Crystal & Theory & Calculated E$_{g}$ [eV] & experiment \\
\hline
rock-salt plutonium phosphide & r²SCAN & 0.00 & band gap = 0 eV (a metal, no gap) \\